We ran rVV10 on AsSe₂ in C2, No. 5 and found that its theoretical smallest direct gap is 0.793 eV.
We ran r2SCAN meta-GGA on a Sb substitutional on Si in Cu₂HgSiS₃Te in Cm, No. 8 (1 in 4) and found that its substitution energy is 1.9 eV.
We ran r2SCAN meta-GGA on the (010) surface of Sn5Se5S in C2/m (8.7 Å film) and found that its work function is 4.8 eV.
We ran DFT (PBEsol) on Cu3AgCd2Ge2S4Se4 in C2 and found that its energy of formation is -0.4 eV per atom.
When Hf₆Co₄Si₃Ge₃ in Amm2, No. 38 is calculated with SOGGA, the energy of formation is -0.9 eV per atom.
When the Pd₆CuAl₂(001) surface in Fmmm, No. 69 (18.2 Å film) is calculated with DFT-LDA (remark: doubtful: it includes the strain energy of another functional's geometry), the surface energy is 1.9 J/m².
We ran HSE06 hybrid DFT on the Na₂MgSnSe₄(100) surface in I-4, No. 82 (6.9 Å film) and found that its theoretical band gap is 2.7 eV.
We ran AM05 on a Cd substitutional on Zn in CoPdZnO₄ in Imma, No. 74 (1 in 4) and found that its density of states within about 0.4 eV of the Fermi level is 0.447 states/eV per atom, its net spin moment of the cell is 0.000 μB and its largest spin moment on one atom is 0.000 μB.